Calculated properties

NaLi3BaB6O12(01-12) surface (R-3, No. 148), O termination above B, from the bulk band edges / r²SCAN / ionization potential: 6.0 eV
NbBi (Pmma) / r²SCAN+rVV10 / computed electronic band gap Eg with SOC included: 0.00 eV
monoclinic gallium oxide, Li-vacancy pair (Li_Ga–V_O) / r²SCAN / association energy (energy released on pairing) for Li_Ga^0 + V_O^2+ ⇌ (Li_Ga–V_O)^2+: 1.24 eV / association energy (energy released on pairing) for Li_Ga^- + V_O^2+ ⇌ (Li_Ga–V_O)^+: 1.93 eV / association energy (energy released on pairing) for Li_Ga^2- + V_O^2+ ⇌ (Li_Ga–V_O)^0: 2.53 eV / association energy (energy released on pairing) for Li_Ga^2- + V_O^0 ⇌ (Li_Ga–V_O)^2-: 0.91 eV
cubic indium phosphide (F-43m, No. 216), C substituting for P (C_P), defect formation energy minimized over growth conditions / r²SCAN+rVV10 with HSE06 band edges / formation energy E_f of the defect with charge 0 for a Fermi level at the top of the valence band: 3.07 eV / formation energy E_f of the defect with charge -1 for a Fermi level at the top of the valence band: 3.12 eV